monoclinic hafnium oxide, N_i-Zr_Hf associate, q = -1, 3-fold coordinated O site, host O–Hf bond lengths 2.04–2.14 Å by DFT (r2SCAN) -> Bader charge of O (one atom 3.7 Å from the defect's centre) -1.29 e, Bader charge of O (one atom 3.9 Å from the defect's centre) -1.29 e, Bader charge of O (one atom 4.2 Å from the defect's centre) -1.36 e, Bader charge of Hf (one atom 4.3 Å from the defect's centre) 2.64 e